Simulation summary

With LAK, we obtain for a free-standing 2D crystal of Bi₃Sb₃Se₈S an effective mass of electrons of 0.15 m₀.

Calculations on GeSiO₄ (space group #20) with GGA-PBEsol yield an effective mass of electrons of 0.60 m₀.